| Formula | Symmetry | Theory | Remark | Result |
|---|---|---|---|---|
| MgGa2Te4 | I-42m | r2SCAN and r2SCAN+rVV10 | signs depend on the cell's orientation | r63 (ionic) -0.16 pm/V; r41 (ionic) -0.91 pm/V |
| Zn3WN4 | I-42m | DFT (r2SCAN) | signs depend on the cell's orientation | r41 (ionic) 0.70 pm/V; r63 (ionic) 0.52 pm/V |
| F1 Se1 | #1 | r2SCAN and r2SCAN+rVV10 | signs depend on the cell's orientation | r33 (ionic) -4.19 pm/V; r51 (ionic) -1.37 pm/V; r21 (ionic) -1.50 pm/V; r13 (ionic) -2.09 pm/V; r62 (ionic) 0.39 pm/V; r61 (ionic) 0.19 pm/V |
| Ba1 Ca1 P2 Zn1 | #36 | r2SCAN and r2SCAN+rVV10 | signs depend on the cell's orientation | r33 (ionic) 2.25 pm/V; r13 (ionic) -0.48 pm/V; r51 (ionic) -0.34 pm/V; r42 (ionic) -0.57 pm/V; r23 (ionic) -0.22 pm/V |